Rb2KNaS6 in Cm was studied in WC (remark: doubtful: it includes the strain energy of another functional's geometry), where its RbKS₃–RbNaS₃ mixing energy (Cmc21 endmembers as reference) equals 7.205 meV/atom.